Formula & Symmetry & System & Method & Remark & Result & measured \\
\hline
Ba2GeNi & R3m & cell parameters taken from Ba2PdGe & r2SCAN & - & average DOS within approximately ±0.2 eV of the Fermi level 0.903 states/eV per atom; mean magnitude of the group velocity on the Fermi surface 2.351 10⁵ m/s; direction-averaged ω_p 1.973 eV; ħω_p,ab 2.329 eV; ħω_p,c 0.907 eV; ρ × λ (directional average) 49.39 10⁻¹⁶ Ω m² & - \\
Al2V & Cmmm & cell parameters taken from TiAl2 & r2SCAN & - & average DOS within approximately ±0.2 eV of the Fermi level 0.705 states/eV per atom; direction-averaged ω_p 3.593 eV; ρ × λ (directional average) 12.72 10⁻¹⁶ Ω m² & - \\
omega-iron & - & - & HSE03 & - & average DOS within approximately ±0.2 eV of the Fermi level 0.459 states/eV per atom; spin polarisation of the electronic states near the Fermi level -50.36 %; max. atomic spin moment m_s 3.272 Bohr magnetons & Fe (fcc, Fm-3m): ordered moment = 0.7 μB (for Fe, metastable fcc phase) \\
Al2AuNi & R3m & - & r2SCAN & - & average DOS within approximately ±0.2 eV of the Fermi level 0.458 states/eV per atom; mean magnitude of the group velocity on the Fermi surface 5.483 10⁵ m/s & - \\
In2NZn6 & Fm-3m & - & LDA & doubtful: the k-mesh, or the interpolation on it, may be too coarse & average DOS within approximately ±0.2 eV of the Fermi level 0.231 states/eV per atom & - \\
MoV2 & P-3m1 & - & r2SCAN & - & average DOS within approximately ±0.2 eV of the Fermi level 1.078 states/eV per atom; mean magnitude of the group velocity on the Fermi surface 3.498 10⁵ m/s; direction-averaged ω_p 5.823 eV; ħω_p,ab 5.979 eV; ħω_p,c 5.496 eV; ρ × λ (directional average) 6.594 10⁻¹⁶ Ω m² & - \\
WRh & Pmma & - & HISS & - & average DOS within approximately ±0.2 eV of the Fermi level 0.554 states/eV per atom; mean magnitude of the group velocity on the Fermi surface 6.219 10⁵ m/s & - \\
Br6MoNa2 & R-3 & - & rVV10 & - & average DOS within approximately ±0.2 eV of the Fermi level 0.604 states/eV per atom; spin polarisation of the electronic states near the Fermi level 100 %; VRH shear modulus G 8.58 GPa; modulus of elasticity (Hill average) 22.24 GPa; C11 33.02 GPa; C12 14.46 GPa & - \\
Fe5Ga2Ni & I4/mmm & - & r2SCAN & - & average DOS within approximately ±0.2 eV of the Fermi level 0.563 states/eV per atom; spin polarisation of the electronic states near the Fermi level -52.23 %; max. atomic spin moment m_s 2.692 Bohr magnetons & - \\
ordered Zr0.5Ti0.5Sb & R-3m & - & HSE06 & - & average DOS within approximately ±0.2 eV of the Fermi level 0.696 states/eV per atom; mean magnitude of the group velocity on the Fermi surface 4.204 10⁵ m/s & - \\
Sn2Pb3Si3 & Cmm2 & +1% biaxial strain in the (001) plane, other dimensions held & vdW-DF-cx & - & average DOS within approximately ±0.2 eV of the Fermi level 0.175 states/eV per atom; strain energy per atom 1.787 meV per atom; average in-plane stress (σ_xx + σ_yy)/2 (tensile > 0) 0.903 GPa & - \\
In5PdZr & P4/mmm & - & HSE03 & - & average DOS within approximately ±0.2 eV of the Fermi level 0.329 states/eV per atom & - \\
Mo3Pd2V3 & R32 & - & HSE06 & - & average DOS within approximately ±0.2 eV of the Fermi level 0.774 states/eV per atom & - \\
C4Nb3Ti & Pm-3m & cell parameters taken from Nb3CrC4 & HSE06 & - & average DOS within approximately ±0.2 eV of the Fermi level 0.286 states/eV per atom & - \\
CuGe2MnY & I-4m2 & uniaxial strain ∥ [110]: +1.5% & r2SCAN & - & average DOS within approximately ±0.2 eV of the Fermi level 0.400 states/eV per atom; spin polarisation of the electronic states near the Fermi level -36.02 %; max. atomic spin moment m_s 3.659 Bohr magnetons; strain energy per atom 1.519 meV per atom; applied uniaxial stress (σ > 0 for tension) 1.872 GPa & - \\
MgZr2Rh3 & P4/mmm & - & optB88-vdW & - & average DOS within approximately ±0.2 eV of the Fermi level 0.620 states/eV per atom & - \\